Simulation summary

## ZrTaS$_{2}$Te$_{2}$ (space group P3m1), vanadium on the tantalum site, 1-in-4 replacement
HSE06+D3(BJ) results
substitution energy: -0.9 eV

## GaBAs2 (space group P3m1), neutral As vacancy (next to 3 B and 1 Ga), 36-atom cell
DFT-LDA results
calculated gap between filled and empty levels: 0.000 eV

## Ba2CaRuO6 (space group I4/m), neutral O vacancy (site 1 of 2), 30-atom cell, from the pure elements
DFT (PBEsol) results
remark: not the ground state
formation energy: 2.5 eV

## Hf$_{4}$CuSi (space group P4/mcc), yttrium on the hafnium site ($\mathrm{Y_{Hf}}$), 1-in-16 replacement
DFT (PBEsol) results
substitution energy: 0.7 eV

## ordered Si$_{0.5}$Ge$_{1.5}$C$_{3}$ (space group Cm)
r2SCAN meta-GGA results
density: 5.051 g/cm³
mean distance to the nearest neighbour: 1.734 Å
lattice constant a: 10.35 Å
lattice constant b: 3.067 Å
lattice constant c: 7.546 Å
β of the conventional cell: 119.2 °

## Sc$_{3}$RhGa$_{2}$ (110) surface (space group P4/mmm), 9.3-Å-thick slab
r2SCAN meta-GGA results
work function: 3.9 eV

## Ca$_{5}$Mg (11$\bar{2}$0) surface (space group P$\bar{6}$m2), 5.7-Å-thick slab
DFT (PBEsol) results
work function: 2.8 eV

## ordered CaMg$_{1.5}$Zn$_{0.5}$ (space group R$\bar{3}$m), gold on the zinc site ($\mathrm{Au_{Zn}}$), 1-in-4 replacement
DFT-LDA results
density of states within about 0.4 eV of the Fermi level: 0.657 states/eV per atom